{"compound": "InAu2Pd", "space_group": "I-4m2, tetragonal", "method": "r2SCAN", "formation energy [eV/atom]": -0.3}
{"compound": "YFeAl4", "space_group": "Pmma", "method": "mBEEF", "remark": "doubtful: it includes the strain energy of another functional's geometry", "formation energy [eV/atom]": -0.5}
{"compound": "Al4Co2Ir", "space_group": "Cmmm, orthorhombic", "method": "OFR2", "formation energy [eV/atom]": -0.6}
{"compound": "PtIrSc2", "space_group": "P4/mmm, tetragonal", "method": "r2SCAN", "formation energy [eV/atom]": -1.2}
{"compound": "Cu2PdSc8", "space_group": "C2/m, monoclinic", "method": "PBEsol", "formation energy [eV/atom]": -0.3}
{"compound": "In4AuCu3Zr4", "space_group": "P-43m, cubic", "method": "r2SCAN", "formation energy [eV/atom]": -0.4}
{"compound": "MoTi4N4", "space_group": "I4/m, tetragonal", "method": "WC", "remark": "doubtful: it includes the strain energy of another functional's geometry", "formation energy [eV/atom]": -1.8}
{"compound": "Cu2C2N2SeS", "space_group": "Cm, monoclinic", "method": "PBEsol", "formation energy [eV/atom]": 0.2}